First-principles data

## SnO, ultrathin sheet
MS2 results
E_vac − E_CBM: 2.56 eV

## GaS, sheet, +1.6% uniaxial strain along a shortest lattice vector, other dimensions held
DFT-PBEsol results
E_vac − E_CBM: 3.85 eV

## WAsBr, ultrathin sheet, +2% biaxial strain in its plane
DFT (r2SCAN) results
remark: doubtful
E_vac − E_CBM: 5.11 eV

## Bi2Te3, ultrathin sheet, +3% uniaxial strain along a shortest lattice vector
DFT-PBEsol results
E_vac − E_CBM: 4.65 eV

## GeTe, ultrathin sheet
DFT-PBE results
E_vac − E_CBM: 3.38 eV

## HfTiAs2Br2, ultrathin sheet, +2% biaxial strain in its plane
hybrid DFT (HSE06) results
remark: doubtful
E_vac − E_CBM: 3.58 eV

## HfS2, sheet
PW91 results
E_vac − E_CBM: 5.16 eV

## NiClI, ultrathin sheet, +2.4% biaxial strain in its plane
hybrid DFT (HSE06) results
remark: doubtful
E_vac − E_CBM: 3.63 eV

## WSeTe, ultrathin sheet, -2.4% biaxial strain in its plane
DFT-PBEsol results
E_vac − E_CBM: 3.49 eV

## WMoS4, ultrathin sheet
hybrid DFT (HSE06) results
remark: doubtful: the step to a band edge, which was taken from another method's bands, may not hold here
E_vac − E_CBM: 5.84 eV

## Sn3S2Te3Se, ultrathin sheet
DFT-PBEsol results
remark: doubtful
E_vac − E_CBM: 5.35 eV

## WMoTe4, ultrathin sheet, +2% biaxial strain in its plane
RPBE results
E_vac − E_CBM: 3.76 eV

## InSe, sheet
DFT (r2SCAN) results
E_vac − E_CBM: 4.44 eV

## Sn3PbO4, ultrathin sheet, -1.6% uniaxial strain in its plane, at right angles to a shortest lattice vector
optB86b-vdW results
remark: doubtful
E_vac − E_CBM: 2.87 eV

## WSe2, ultrathin sheet, +2% biaxial strain in its plane
hybrid DFT (HSE06) results
E_vac − E_CBM: 3.65 eV

## InSbSeTe2, ultrathin sheet
DFT-PBEsol results
remark: doubtful
E_vac − E_CBM: 4.32 eV